| compound | space group | system | functional | remark | result |
|---|---|---|---|---|---|
| gaseous GaMe2(O2CH) | - | name: (formato)dimethylgallium | G0W0@ωB97X-D3(BJ)//ωB97X-D3(BJ) | - | ionisation energy of occupied level 1, counted from the highest, degenerate levels grouped 10.3 eV |
| monoclinic zirconium dioxide | P2₁/c | pair made of a F-for-O substitution and a N-for-O substitution, charge +1, spin 1/2, on the O site with 3 Zr at a mean 2.09 Å and the O site with 3 Zr at a mean 2.09 Å, about C1 symmetry, nucleus: O with 3 Zr at 2.06 to 2.15 Å, 2.87 Å from the atom with the most spin | HSE06 | this charge is never the stable one | isotropic hyperfine parameter a for ¹⁷O -4.33 MHz; ¹⁷O anisotropic hfi parameter (A∥ − a)/2 -3.44 MHz; Voronoi atomic spin population ρ 0.020 electrons; PAW-sphere s spin population of the atom 0.001 electrons; p-projected spin magnetization within the atom's PAW sphere 0.016 electrons |
| bare cubic TaN(100), distorted | - | N atom (in C2H6N; bonded to 2 C, and to Ta of the surface) of reacted Sn(NMe2)4 (split into C6H18N3Sn (on Ta) and C2H6N (on Ta)), coverage 0.65 per nm² | r²SCAN+rVV10 | the thin slab distorts; the surface is metastable, as it has a lower form; other products may be lower | r(N-C) 1.45 Å; distance from adsorbate N to the bonded surface Ta atom 2.03 Å; height h above the top non-H atom of the adsorbate-free slab 1.6 Å |
| dimerized (100) surface of Si₀.₅Ge₀.₅ with (2×1) periodicity and one chlorine atom adsorbed on each dimer atom | - | reacted AlMe2Cl (split into CH3AlCl2 (with Cl from the slab, on Cl) and CH3 (on Si)), adsorption density 0.82 nm⁻² | r²SCAN on r²SCAN+rVV10 geometries | one random arrangement of the alloy; other products may be lower | vacuum-level shift upon adsorption (vs. the adsorbate-free surface) 0.08 eV |
| H transport along the (112̄1)/[11̄00] symmetric tilt grain boundary in hexagonal close-packed Ti | - | - | PBEsol | the same calculation in r2SCAN missed its lab check | excess energy of H on a substitutional site over the most favorable H configuration there 1.16 eV; energy difference between interstitial H and the most stable state of H there 0.00 eV |
| Ru-Ti compound RuTi | Pm3̄m | N diffusing interstitially | r²SCAN + harmonic transition-state theory | not checked against measurements | base-10 logarithm of the diffusivity D (m²/s) at 100 °C -33.8; base-10 logarithm of the diffusivity D (m²/s) at 400 °C -21.6; base-10 logarithm of the diffusivity D (m²/s) at 800 °C -16.0; diffusion activation energy Q (from the slope of the Arrhenius plot at 400 °C) 2.02 eV; log₁₀[D₀/(m² s⁻¹)] at 400 °C -6.5 |
| V_O near the HfSiO₄/Si(001) interface | - | depth 7.1 Å in a-HfSiO₄ from interface 1, top Si(001) face/HfSiO₄, site bound to 1 Si and 2 Hf | HISS | one site in one model; a metastable level in HSE06; the same calculation in HSE06 missed its lab check | Et − Ev (+1/0), Si 0.38 eV |
| (110) surface of germanium with every outermost atom terminated by a single hydrogen atom | - | etch step (*Ge)(*GeH)2GeI + HI(g) → (*GeH)2GeI2 + *GeH (HI breaking the Ge-Ge back bond), 1.36 nm² surface cell | transition-state theory on HSE06-D3(BJ)//r²SCAN+rVV10 | r2SCAN+rVV10 missed its lab check on barriers; other bonds change too | log base 10 of the number of barrier crossings per second per open site from the gas at 25 °C and 1 Torr -24.9; log base 10 of the number of barrier crossings per second per open site from the gas at 250 °C and 1 Torr -12.8; log base 10 of the number of barrier crossings per second per open site from the gas at 600 °C and 1 Torr -6.2; decadic logarithm of the barrier-crossing rate constant in s⁻¹ from the adsorbed state at 25 °C -19.6; decadic logarithm of the barrier-crossing rate constant in s⁻¹ from the adsorbed state at 250 °C -5.9; decadic logarithm of the barrier-crossing rate constant in s⁻¹ from the adsorbed state at 600 °C 1.4 |